Crystal & Space group & Case & Theory & Remark & Result \\
\hline
W$_{4}$B$_{3}$ & C2/m, No. 12 & (010) surface, 7.7 Å film & PET-OMat-S (machine-learned potential) & - & surface formation energy 3.42 J m-2 \\
BaLaTe$_{2}$ & P4/mmm, No. 123 & neutral Ba antisite on the La site, 32-atom cell, from the pure elements & HSE06 hybrid DFT & doubtful: it includes the strain energy of another functional's geometry & defect formation energy -0.82 eV \\
Sn$_{3}$Ge$_{13}$ & Cm, No. 8 & neutral missing Sn atom (site 3 of 3), 48-atom cell & DFT (PBEsol) & doubtful: a label or description may not fit the structure that was computed & electronic density of states near the Fermi level (within about 0.4 eV) 0.165 states/eV per atom \\
CaMg$_{5}$Sn$_{6}$ & C2/m, No. 12 & - & r2SCAN meta-GGA & - & a-axis lattice constant 9.760 Å; b 14.49 Å; lattice constant c 4.617 Å; calculated density 5.003 g/cc; ⟨d$_{NN}$⟩ 3.112 Å; lattice angle β of the conventional cell 117.3 degrees \\
Pt$_{5}$SnSb & P4/mmm, No. 123 & Si-for-Sb substitution, 1 in 4 & r2SCAN meta-GGA & - & substitutional energy -0.96 eV \\
SnGe$_{3}$P$_{4}$ & C2/m, No. 12 & - & rev-vdW-DF2 & - & formation energy per atom 0.05 eV per atom \\
Na2TlInS4 & P2/m & As substituting for S (next to 2 In, 3 Na and 1 Tl), 1 in 16 & r2SCAN meta-GGA & - & a-axis lattice constant 6.681 Å; b 3.933 Å; lattice constant c 7.038 Å; average nearest-neighbor distance at the 6-coordinate dopant site 2.895 Å; volumetric strain based on volume per atom 1.278 % \\
IrRh$_{6}$Pd & P4/mmm, No. 123 & Co-for-Pd substitution, 1 in 4 & r2SCAN meta-GGA & - & electronic density of states near the Fermi level (within about 0.4 eV) 1.239 states/eV per atom; degree of spin polarisation around E$_{F}$ 0.39 %; total magnetization of the cell 3.13 μ_B; maximum atom-resolved spin moment 2.191 μ_B \\
V$_{5}$As$_{3}$ & C2/c, No. 15 & Si-for-As substitution (next to 2 As and 8 V), 1 in 12 & DFT (PBEsol) & doubtful: the average over energy may be far from the value at the Fermi level itself, and can even change the other way & electronic density of states near the Fermi level (within about 0.4 eV) 0.761 states/eV per atom \\
Sn$_{2}$Sb$_{2}$Se$_{5}$ & P$\bar{3}$m1, No. 164 & neutral missing Sb atom, 36-atom cell, from the pure elements & r2SCAN meta-GGA & doubtful: it includes the strain energy of another functional's geometry & defect formation energy 0.79 eV \\
ScPdIn$_{2}$ & C2/m, No. 12 & (110) surface, 6.7 Å film & PET-MAD-S 1.6 (machine-learned potential) & - & surface formation energy 1.07 J m-2 \\
La3Pt4Ga4 & C2/m & - & r2SCAN meta-GGA & - & electronic density of states near the Fermi level (within about 0.4 eV) 0.469 states/eV per atom \\
Na$_{3}$Bi$_{3}$ZrS$_{8}$ & R$\bar{3}$m, No. 166 & - & DFT (PBEsol) & - & hole effective mass (harmonic mean over directions) 0.471 m₀ \\
perovskite gadolinium indate & - & (001) surface, 8.3 Å film & HSE06 hybrid DFT & - & magnetic moment 1.40 μB/atom \\
LiSrZnF$_{6}$ & P312, No. 149 & - & PET-MAD-S 1.6 (machine-learned potential) & - & cell volume per atom 13.4 Å³/atom \\
4H(b)-tantalum diselenide & - & Ni-for-Ta substitution (site 2 of 2), 1 in 12 & HSE06 hybrid DFT & - & maximum atom-resolved spin moment 1.244 μ_B \\
Al$_{12}$Co$_{2}$Ni & C2/m, No. 12 & - & r2SCAN meta-GGA & doubtful: the cell and its end members may not have kept one structure & energy relative to the composition-weighted average of Al$_{4}$Co and Al$_{4}$Ni in their Cmmm forms 31.02 meV per atom \\
CoPdNi$_{2}$ & R3m, No. 160 & (11$\bar{2}$0) surface, 6.4 Å film & r2SCAN meta-GGA & - & electronic density of states near the Fermi level (within about 0.2 eV) 0.927 states/eV per atom; degree of spin polarisation around E$_{F}$ -66.06 %; maximum atom-resolved spin moment 2.212 μ_B \\
L12 TiIr3 & Pm-3m & (311) surface, 4.6 Å film & r2SCAN meta-GGA & - & surface formation energy 3.23 J m-2 \\
UMoC$_{2}$ & Pnma, No. 62 & (001) surface, 16.5 Å film & DFT (PBEsol) & - & work function φ 4.80 eV \\
InGa$_{2}$Sn & P4/nmm, No. 129 & neutral missing Sn atom, 32-atom cell, from the pure elements & DFT-LDA & doubtful: it includes the strain energy of another functional's geometry & defect formation energy 0.35 eV \\
Cu$_{4}$CdHgSi$_{2}$O$_{8}$ & Pm, No. 6 & - & r2SCAN50 & doubtful: it includes the strain energy of another functional's geometry & energy relative to the composition-weighted average of Cu$_{2}$HgSiO$_{4}$ and Cu$_{2}$CdSiO$_{4}$ in their Pmn21 forms 4.670 meV per atom \\
MgLa2YO & P4/mmm & neutral Y-on-Mg antisite, 40-atom cell, from the pure elements & r2SCAN+SOC & - & defect formation energy 0.45 eV \\
ZrTiAs & I4/mmm & (100) surface, 3.7 Å film & HSE06 hybrid DFT & doubtful: it includes the strain energy of another functional's geometry & surface formation energy 2.10 J m-2 \\